{"formula": "bare Ru(0001)", "case": "surface Ru atom (bonded to H and 9 Ru, and to C and Si of the adsorbate; 0.1 Å above the adsorbate-free surface's top heavy atom; one of 2 alike) beside the adsorbed product of the step SiMe3(NMe2) → SiMe3* + NMe2*, coverage 0.99 per nm²", "xc": "r2SCAN ΔSCF on r2SCAN+rVV10 geometries", "remark": "its lab check passed, but had no case like this; the product may have lower forms", "Ru 3d5/2 binding energy (referenced to the Fermi level, calibrated to one measured line) [eV]": 279.74, "Ru 3d5/2 relative binding energy (substrate line set to zero) [eV]": -0.26, "Ru 3d5/2 CLS in the initial-state approximation, relative to the substrate peak [eV]": -0.21, "ΔBE_final(Ru 3d5/2) vs. substrate peak [eV]": -0.05}
{"formula": "clean Mo(110)", "case": "Ru atom (bonded to 7 C, and to 3 Mo of the surface) of intact adsorbed (2,4-dimethylpentadienyl)(ethylcyclopentadienyl)ruthenium, θ = 0.89 nm⁻²", "xc": "r2SCAN ΔSCF on r2SCAN+rVV10 geometries", "remark": "its lab check passed, but had no case like this; partly dissociated, with a bond stretched by over 18%; its calibration, in a metal, may not carry over; less sure for a transition metal in a compound", "Ru 3d5/2 binding energy (referenced to the Fermi level, calibrated to one measured line) [eV]": 279.90}
{"formula": "Si(110) surface with each outermost Si atom capped by one H atom", "case": "Ru atom (bonded to 4 O) of intact adsorbed RuO4, θ = 0.80 nm⁻²", "xc": "HSE06 ΔSCF on r2SCAN+rVV10 geometries", "remark": "its lab check passed, but had no case like this; its calibration, in a metal, may not carry over; at best metastable, as a reacted form is lower; a bond of the surface opens; less sure, as electrons probably drifted into a level that the hole pulls down; functionals disagree widely; less sure for a transition metal in a compound", "BE(Ru 3d5/2) relative to E_vac of the surface prior to adsorption (single-line experimental calibration) [eV]": 289.41}
{"formula": "α-cristobalite SiO2(101) with 4.9 single silanols per nm²", "case": "Ru atom (in HORu; bonded to O, and to 2 O of the surface) of the adsorbed product of the step O-Ru(EtCp)* + H2O + H2O → O-Ru(OH)* + EtCpH + H2O (earlier: Ru(EtCp)(dmpd) binds at O-H and loses dmpd as Hdmpd; dmpd = 2,4-dimethylpentadienyl), coverage 0.61 per nm²", "xc": "r2SCAN ΔSCF on r2SCAN+rVV10 geometries", "remark": "its lab check passed, but had no case like this; its calibration, in a metal, may not carry over; the product may have lower forms; less sure, as electrons probably drifted into a level that the hole pulls down; about the mean of a spin-split line; functionals disagree widely; less sure for a transition metal in a compound", "BE(Ru 3d5/2) relative to E_vac of the surface prior to adsorption (single-line experimental calibration) [eV]": 288.98}